DFT results

trigonal Na₆OTe₂ (P3̄m1, No. 164) by diffusion Monte Carlo on cohesion (with LDA's fixed nodes) → DMC cohesive energy 2.75 eV/atom